Calculated properties

wurtzite gallium nitride [P6_3mc], B(Ga)–F(i) pair, charge 0, spin 1/2, about Cs symmetry, nucleus: Ga with 4 N at 1.94 to 1.96 Å, 2.97 Å from the atom with the most spin, mean of 2 alike; DD-PBE0 on HSE06 geometries (remark: the isotropic part lacks core polarization); A_iso(⁶⁹Ga) -3.16 MHz; ⁶⁹Ga anisotropic hyperfine parameter b (A∥ = a + 2b) 0.59 MHz